We ran HSE06 on r2SCAN geometries on an O atom (bonded to 3 Ga and 1 Zn; to 3 Ga without the defect; 2.32 Å from the defect) at an O vacancy (charge +2; the missing O was bonded to 2 Ga and 1 Zn; nearest metals Ga at 1.8 Å, Zn at 2.4 Å, Ga at 2.5 Å, Ga at 3.2 Å and Ga at 3.5 Å) in amorphous Ga-Zn oxide (Ga:Zn = 5:1) (remark: such values missed their lab check; a learned potential made the glass) and found that its quadrupole coupling C_Q of ¹⁷O is 3.75 MHz. We ran HSE06 on r2SCAN geometries on an O atom (bonded to 1 In, 1 Ga and 2 Zn; 3.64 Å from the defect) at interstitial H (charge -1; as a hydroxyl; nearest metals Zn at 2.2 Å, Zn at 2.4 Å, Zn at 2.5 Å, In at 3.0 Å and In at 3.1 Å) in amorphous 3:2:1 indium-gallium-zinc oxide (remark: such values missed their lab check; a learned potential made the glass; the structure isn't a minimum in HSE06; it may ionize in a larger cell; metals trap two of the electrons, and in HSE06 such forms are almost never as stable as charge +1) and found that its quadrupole coupling C_Q of ¹⁷O is -2.60 MHz. We ran LAK on r2SCAN geometries on an O atom (bonded to 4 Zn; 2.82 Å from the defect) at an O vacancy holding two H (charge +2; as one H on metal and a hydroxyl; the missing O was bonded to 1 Ga and 3 Zn; nearest metals Ga at 1.7 Å, Zn at 2.1 Å, Zn at 2.3 Å, Zn at 2.9 Å and Ga at 3.4 Å) in Ga-Zn-O in the amorphous phase (Ga:Zn at. ratio 1:2) (remark: such values missed their lab check; a learned potential made the glass; the sign means little, as η is near 1) and found that its quadrupole coupling C_Q of ¹⁷O is -1.13 MHz. When an O atom (bonded to 1 In and 3 Zn; 2.54 Å from the defect) at interstitial H (charge -1; as H on metal; nearest metals In at 1.9 Å, Zn at 2.0 Å, In at 2.2 Å, In at 3.2 Å and In at 3.2 Å) in In-Zn-O in the amorphous phase (In:Zn at. ratio 1:2) is calculated with HSE06 on r2SCAN geometries (remark: such values missed their lab check; a learned potential made the glass; usually not the lowest form at this charge), the quadrupole coupling C_Q of ¹⁷O is -3.01 MHz. When an O atom (bonded to 4 In; 3.01 Å from the defect) at an O vacancy with one H 4.6 Å away (charge -1; as H on metal; the missing O was bonded to 3 In and 1 Zn; the metals nearest to the vacant site are In at 1.7 Å, In at 2.3 Å, In at 2.5 Å, In at 2.5 Å and Zn at 3.5 Å) in In-Zn-O in the amorphous phase (In:Zn at. ratio 1:1) is calculated with r²SCAN (remark: such values missed their lab check; a learned potential made the glass; it may ionize in a larger cell; metals trap two of the electrons, and in HSE06 such forms are almost never as stable as charge +1), the quadrupole coupling C_Q of ¹⁷O is 1.71 MHz and the field-gradient asymmetry η is 0.64. We ran LAK on r2SCAN geometries on an O atom (bonded to 1 Ga and 3 Zn; 3.02 Å from the defect) at interstitial H (charge +1; as a hydroxyl; nearest metals Zn at 2.4 Å, Zn at 2.5 Å, Zn at 2.5 Å, Zn at 2.6 Å and Zn at 2.8 Å) in Ga-Zn-O in the amorphous phase (Ga:Zn at. ratio 1:5) (remark: such values missed their lab check; a learned potential made the glass; includes a lasting rearrangement of the glass; the sign means little, as η is near 1) and found that its quadrupole coupling C_Q of ¹⁷O is -2.48 MHz. We ran LAK on r2SCAN geometries on an O atom (bonded to 1 Ga and 2 Zn; 3.02 Å from the defect) at an O vacancy holding one H (charge +1; as H on metal; the missing O was bonded to 2 Ga and 1 Zn; nearest metals Ga at 1.8 Å, Zn at 2.0 Å, Ga at 2.8 Å, Ga at 3.5 Å and Ga at 3.6 Å) in amorphous Ga-Zn oxide (Ga:Zn = 1:1) (remark: such values missed their lab check; a learned potential made the glass; the sign means little, as η is near 1) and found that its quadrupole coupling C_Q of ¹⁷O is 4.66 MHz. We ran HSE06 on r2SCAN geometries on an O atom (bonded to 1 In and 2 Ga; 3.38 Å from the defect) at an O vacancy (charge +2; the missing O was bonded to 3 Ga; nearest metals Ga at 1.7 Å, Ga at 2.3 Å, Ga at 2.3 Å, Ga at 3.4 Å and Ga at 3.6 Å) in amorphous 1:4:1 indium-gallium-zinc oxide (remark: such values missed their lab check; a learned potential made the glass; the sign means little, as η is near 1) and found that its quadrupole coupling C_Q of ¹⁷O is -3.19 MHz. We ran LAK on r2SCAN geometries on an O atom (bonded to 1 In and 2 Ga; 2.77 Å from the defect) at an O vacancy holding one H (charge -1; as H on metal; the missing O was bonded to 3 Ga; nearest metals Ga at 1.8 Å, Ga at 1.8 Å, Ga at 2.0 Å, Ga at 3.3 Å and Ga at 3.6 Å) in In-Ga-O in the amorphous phase (In:Ga at. ratio 1:5) (remark: such values missed their lab check; a learned potential made the glass; metals trap two of the electrons, and in HSE06 such forms are almost never as stable as charge +1) and found that its quadrupole coupling C_Q of ¹⁷O is 5.94 MHz. We ran HSE06 on r2SCAN geometries on an O atom (bonded to 4 In; 2.70 Å from the defect) at an O vacancy (charge +2; the missing O was bonded to 4 In; nearest metals In at 2.4 Å, In at 2.4 Å, In at 2.4 Å, In at 2.5 Å and In at 3.1 Å) in a-In2O3 (remark: such values missed their lab check; a learned potential made the glass) and found that its quadrupole coupling C_Q of ¹⁷O is -3.43 MHz. When an O atom (bonded to 2 In and 1 Ga; 3.63 Å from the defect) at an O vacancy with one H 2.5 Å away (charge -1; as H on metal; the missing O was bonded to 2 In, 1 Ga and 1 Zn; the metals nearest to the vacant site are In at 1.6 Å, Ga at 1.7 Å, Zn at 2.3 Å, In at 2.6 Å and In at 3.5 Å) in amorphous 2:3:1 indium-gallium-zinc oxide is calculated with HSE06 on r2SCAN geometries (remark: such values missed their lab check; a learned potential made the glass; metals trap two of the electrons, and in HSE06 such forms are almost never as stable as charge +1), the quadrupole coupling C_Q of ¹⁷O is 5.83 MHz. We ran HSE06 on r2SCAN geometries on an O atom (bonded to 4 In; 3.05 Å from the defect) at interstitial H (charge +1; as a hydroxyl; nearest metals Zn at 2.4 Å, In at 2.6 Å, In at 2.8 Å, In at 2.9 Å and In at 3.0 Å) in In-Zn-O in the amorphous phase (In:Zn at. ratio 2:1) (remark: such values missed their lab check; a learned potential made the glass; the structure isn't a minimum in HSE06) and found that its quadrupole coupling C_Q of ¹⁷O is 3.53 MHz.